Calculated properties

α-AlF₃(011̄2) (CN = 5 site), ligand transfer F* + BBr3 → Br* + BFBr2, which hands Br to a top Al atom (originally bonded to 5 F), surface unit cell of 1.92 nm² | HSE06-D3(BJ)//r2SCAN+rVV10 (remark: r2SCAN+rVV10 missed its lab check on barriers; a lower path may exist) | intrinsic barrier from the adsorbed state 0.59 eV | energy of the transition state relative to the isolated reactants -0.51 eV | reverse activation energy from the adsorbed products 0.81 eV
bare amorphous InGaZnO4, N atom (in C6H18N3Si; bonded to 2 C and Si, and to Zn of the surface) of reacted SiH(NMe2)3 (split into C6H18N3Si (on O and Zn) and H (on Ga)), coverage 0.86 per nm² | r2SCAN ΔSCF on r2SCAN+rVV10 geometries (remark: its lab check passed, but had no case like this; one small patch, and a learned potential made the glass; other products may be lower) | binding energy Eb of the nitrogen 1s level with respect to the vacuum level of the surface without adsorbates (calibrated to one measured line) 405.26 eV
amorphous InGaO_x (In/Ga = 3/1), O atom (bonded to 4 In at 2.17 to 2.31 Å), quenched, defect-free, sample ID 2 | LAK on r2SCAN geometries (remark: such values missed their lab check; a learned potential made the glass; the sign means little, as η is near 1) | C_Q(¹⁷O) 2.38 MHz
Σ3 [11̄0] (551̄)/(117) asymmetrical tilt grain boundary in bcc tungsten | DFT (r2SCAN) | nearest-neighbor W-W distance (shortest) 2.51 Å
Hf(OMe)4 adsorbed on TiN(111), with a full layer of O in the places of the next N, coverage 1.08 per nm², reacted: split into HfC3H9O3 (on O) and CH3O (on Ti), 1 Hf-O bond opened | vdW-DF2 (remark: not checked against measurements; an idealized termination; counts from the monomer, though the vapour can be largely dimers; other products may be lower) | energy of reactive adsorption from the gas phase, negative for exothermic adsorption -2.66 eV
FeSi-type RuSi [P2₁3, #198], arsenic interstitial (Asᵢ) | DD-RSH-CAM (remark: the guest may have taken a host atom's site) | distance between As and its nearest neighbor Ru in the +1 charge state 2.40 Å | distance between As and its nearest neighbor Ru in the 0 charge state 2.40 Å
rhombohedral TiBaO₃ [R3m, #160], boron on the oxygen site (B_{O}) | DD-RSH-CAM (remark: not converged with the cell's size; the carriers may be the host's own; a charge may not be stable) | (2−/3−) charge transition level above the VBM 4.57 eV | (2−/3−) charge transition level below the CBM 0.74 eV
ZrSi₂ [Cmcm, #63], (131) facet, outer planes as cut: Si2/ZrSi/Si/Zr at depths of 0.0/0.2/2.1/2.2 Å, axes: 3.7 × 14.8 × 3.7 Å | r2SCAN+rVV10//rev-vdW-DF2 (remark: not checked against measurements) | work function 4.23 eV [experiment: ZrSi2 (Cmcm): work function 3.8 eV (298 K)]
diamond cubic Si, silver substitutional (Ag_{Si}), charge 0, spin 1/2, about Cs symmetry, nucleus: Si with 3 Si at 2.33 to 2.35 Å and 1 Ag at 2.47 Å, with the most spin, mean of 2 alike | hybrid DFT (HSE06) (remark: not the lowest state that a search found; not HSE06's ground state; may be spin-contaminated; sensitive to the k-mesh; rough, as it's sensitive to the k-mesh; the isotropic part lacks core polarization) | isotropic ²⁹Si hyperfine parameter A_iso -112 MHz | b(²⁹Si) (A∥ = a + 2b) -32.3 MHz
layered hexagonal AlN co-doped with 16.7 cat% Zn and 16.7 cat% Ti, held flat, unstressed, disorder represented by a single Al₃₂Zn₈Ti₈N₄₈ quasirandom cell | r2SCAN+rVV10 | mean Bader net atomic charge on aluminum 2.52 e | mean Bader net atomic charge on zinc 1.16 e | mean Bader net atomic charge on titanium 2.06 e | mean Bader net atomic charge on nitrogen -2.22 e
the product complex of the gas-phase ligand exchange AlH(CH3)2 + SiCl4 → AlH(CH3)Cl + SiCl3CH3, singlet | PW6B95-D3(BJ)//ωB97X-D3(BJ) (remark: not checked against measurements) | relative enthalpy at 298 K (vs. separated reactants) -133.2 kJ/mol
AlI on Al/Ni-terminated NiAl(110) with 10.7 preadsorbed O atoms/nm², 0.94 nm² surface supercell | RPBE//rev-vdW-DF2 (remark: the same calculation in rev-vdW-DF2 missed its lab check on clean surfaces; the surface itself rearranges) | adsorption energy ΔE_ads (exothermic negative) -3.42 eV | adsorption energy penalty vs. the clean surface (positive = weaker binding) -1.37 eV
Ni(111) under 1.5% of biaxial tension | RPBE | Ed − EF (outermost-layer Ni atoms) -1.37 eV
O-vacancy defect near the interface of an amorphous Al₂O₃ film on amorphous SiO₂, 2-coordinated site (all Al) in amorphous Al₂O₃, 1.2 Å away from interface 2 | hybrid DFT (HSE06) (remark: one site in one model) | net spin magnetic moment in charge state 0 0.00 μ_B | nearest Al–Al spacing across the vacancy for q = 0 2.65 Å
α-quartz SiO₂ [P3₂21, #154], oxygen vacancy complexed with sulfur on the oxygen site (V_{O}–S_{O}), charge 0, atom: S with 2 Si at 2.09 to 2.10 Å, part of the defect | DFT (r2SCAN) | ground-state Bader charge of S -1.38 e
hydroxylated wurtzite ZnO(0001) (5.6 bridging OH/nm²), O atom (in C5H7O2; bonded to C, and to Zn of the surface; one of 2 alike) of reacted acetylacetone (enol) (split into C5H7O2 (on Zn) and H (on O)), areal coverage of 0.92 per square nanometer | r2SCAN on r2SCAN+rVV10 geometries (remark: the slab has an unscreened polarization field; other products may be lower) | ground-state Bader charge of O -1.24 e | Bader charge on core-ionised O, counting the hole's positive charge -0.74 e | increase in the adsorbate's Bader electron population with the core hole (an overestimate of the charge transfer) 0.17 | spread of the O 1s initial-state shifts across like atoms (highest minus lowest) 0.08 eV